DFT results

The reaction Co(C5H5)* + H2 → CoH* + CpH on methylated amorphous SiO2 (a model of SiOCH), with 2.8 Si-CH3 and 1.4 OH per nm², carrying the product of O-H* + CoCp2 → O-Co(C5H5)* + CpH (lateral cell area 1.45 nm², under 10 Pa of gas) was studied in transition-state theory on r2SCAN+rVV10 (remark: not checked against measurements; a spin crossing wasn't calculated; one patch of a glass that a learned potential made; the precursor's own reaction is doubtful; the slab may have a lower form), where its Arrhenius activation energy for reaction from the adsorbed state (250 °C) equals 0.69 eV, its log10 of the pre-exponential factor for the reaction from the adsorbed state in s⁻¹ at 250 °C equals 12.1, its log10 of the first-order rate constant for reaction of the adsorbed species, in s⁻¹, at 250 °C equals 5.4, its lg(k_rev/s⁻¹), T = 250 °C equals 11.7 and its log10 of the forward rate per site in s⁻¹ at 250 °C, ignoring the reverse reaction equals -3.1.
The reaction O-H* + Si(nPr)Cl3 → O-Si(nPr)Cl2* + HCl (Si(nPr)Cl3 = trichloro(propyl)silane) on OH-terminated amorphous HfO2 (6.7 OH nm⁻²) (lateral cell area 1.19 nm², under 10 Pa of gas) was studied in transition-state theory on optB88-vdW//r2SCAN+rVV10 (remark: r2SCAN+rVV10 missed its lab check on sticking probabilities; a higher saddle may lie on the way; includes a rearrangement of the surface; one patch of a glass that a learned potential made; other bonds change too; the saddle may be that of another motion), where its Arrhenius activation energy for reaction from the adsorbed state (250 °C) equals 0.35 eV and its log10 of the first-order rate constant for reaction of the adsorbed species, in s⁻¹, at 250 °C equals 9.8.